| Compound | Space group | Case | Theory | Remark | Result |
|---|---|---|---|---|---|
| hexagonal ordered ScSe0.25S0.75 | P6_3/mmc | neutral S vacancy (site 2 of 2), 48-atom cell, from the pure elements | DFT (r2SCAN) | - | formation enthalpy 4.69 eV |
| TiIrPdCu | F-43m | (110) surface, 6.4 Å film | hybrid DFT (HSE06) | - | D(E) averaged from about 0.2 eV below to about 0.2 eV above EF 0.342 states/eV per atom |
| MnBiVO5 | P1 | - | r²SCAN+rVV10 | - | maximum spin magnetic moment on a single atom 4.307 Bohr magnetons |
| Ca4Cu | Pm-3m | Pd substituting for Cu, 1 in 8 | hybrid DFT (HSE06) | - | D(E) averaged from about 0.4 eV below to about 0.4 eV above EF 0.747 states/eV per atom |
| matlockite-type BaFI | P4/nmm | (100) surface, 13.8 Å film | PET-OMAD-S (machine-learned potential) | - | surface formation energy 0.32 J m⁻² |
| cubic SrMg4La | F-43m | - | WC | - | D(E) averaged from about 0.4 eV below to about 0.4 eV above EF 0.863 states/eV per atom |
| rhombohedral SbP | R3m | neutral P vacancy, 32-atom cell | MS0 | - | calculated E_gap (HOMO-LUMO) 0.000 eV |
| tetragonal ThCuPO(100) | P4/nmm | 5.8 Å film | MACE-MPA-0 (machine-learned potential) | - | surface formation energy 1.36 J m⁻² |
| trigonal ordered Sn0.25Si0.25Ge0.5 | P3m1 | neutral Ge-on-Si antisite defect (next to 1 Ge and 3 Sn), 32-atom cell | DFT-LDA | - | D(E) averaged from about 0.4 eV below to about 0.4 eV above EF 0.096 states/eV per atom |
| Ta3Nb8 | C2/m | - | HSE12 | - | calculated band gap 0.00 eV |
| hexagonal CaZnGe(11-20) | P6_3/mmc | 4.2 Å film | hybrid DFT (HSE06) | doubtful: it includes the strain energy of another functional's geometry | surface formation energy 0.98 J m⁻² |
| trigonal HgZn2S2Se | P3m1 | substitutional Tl impurity at the Hg site, 1 in 4 | DFT-LDA | doubtful: the moment doesn't fit the electron count, so bands are partly filled on this k-mesh | total magnetization of the cell 0.551 Bohr magnetons; maximum spin magnetic moment on a single atom 0.134 Bohr magnetons |
| LaIrRhAs2 | P4/nmm | (100) surface, 6.5 Å film | r²SCAN+D3(BJ)-ATM+SOC | doubtful: it includes the strain energy of another functional's geometry | surface formation energy 1.34 J m⁻² |
| tetragonal Mg3Sc4Hf | P4/mmm | - | DFT (PBEsol) | - | ΔHf -0.02 eV/atom |
| rhombohedral MgCd2ZnS4(11-20) | R3m | 10.0 Å film | BLYP | - | EA 3.79 eV |
| BaGa4 | I4/mmm | - | DFT (r2SCAN) | - | ΔHf -0.51 eV/atom |